Task: estimate the r2SCAN+rVV10//rev-vdW-DF2 result for MoCp2Cl2 adsorbed on Mo(110) precovered with 24.0 B per nm² (lateral cell area: 1.75 nm²) (remark: the same calculation in rev-vdW-DF2 missed its lab check on clean surfaces; the search may have missed a lower arrangement of the layer).
Answer: adsorption energy (negative if bound) -2.12 eV

Task: estimate the rev-vdW-DF2 result for a bilayer of BiTeBr (Te-Bi-Br from the bottom) on BiTeBr (Br-Bi-Te from the bottom) in AcB CaB stacking (stacking listed bottom to top, anions in uppercase) (remark: not checked against measurements).
Answer: electrostatic potential step (vacuum above minus below) -45.1 mV, interlayer shear mode of rigid layers 13.9 cm-1, interlayer breathing mode of rigid layers 23.2 cm-1 and mean electrostatic potential at the upper layer's atoms minus the lower's -45.4 mV